Calculated properties

crystal & system & functional & calculated band-gap energy [eV] \\
\hline
PdIrHf₂ & (001) film, thickness ≈ 9 Å, indices referred to the ordered cell & HISS & 0.00 \\